Computed values

r2SCAN+rVV10 predicts that C14H16CdCl4N2 (P2_1/c) has a nitrogen electric field gradient (Vzz) of 2.50 ×10²¹ V/m², a η of the EFG at N of 0.05, a magnitude of CQ(N) of 1.24 MHz, a highest NQR transition frequency for N of 0.942 MHz, a cadmium electric field gradient (Vzz) of -4.79 ×10²¹ V/m² and a η of the EFG at Cd of 0.23.
r2SCAN+rVV10 gives C8H12Br2Se (C2/c) a selenium electric field gradient (Vzz) of -56.7 ×10²¹ V/m², a η of the EFG at Se of 0.38, a bromine electric field gradient (Vzz) of 64.7 ×10²¹ V/m², a η of the EFG at Br of 0.02, a magnitude of CQ(Br) of 483 MHz and a highest NQR transition frequency for Br of 241 MHz.
r2SCAN meta-GGA predicts that Ca2Cu15Al2 (R-3m) has a calcium electric field gradient (Vzz) of 0.48 ×10²¹ V/m², a η of the EFG at Ca of 0.00, a magnitude of CQ(Ca) of 0.476 MHz, a highest NQR transition frequency for Ca of 0.102 MHz, an aluminum electric field gradient (Vzz) of -0.59 ×10²¹ V/m² and a η of the EFG at Al of 0.00.
r2SCAN+rVV10 predicts that PaOBr2 (R3m) has an oxygen electric field gradient (Vzz) of -2.09 ×10²¹ V/m², a η of the EFG at O of 0.00, a magnitude of CQ(O) of 1.29 MHz and a highest NQR transition frequency for O of 0.387 MHz.